Calculated properties

Calculations on Ba2AlTaO6 (P4/mmm) with PBE (remark: doubtful) yield a conduction-band effective mass of 0.42 m_e.
With PBE, we obtain for MgCdZn2Te4 (Pm) (-2.25% biaxial strain in the (001) plane) a conduction-band effective mass of 0.10 m_e.
With r2SCAN, we obtain for C5Si (P3m1) (-1.5% isotropic strain within the (0001) plane) a conduction-band effective mass of 0.41 m_e.
With PBEsol, we obtain for LiCaSb (P4/nmm) (remark: doubtful) a conduction-band effective mass of 0.17 m_e.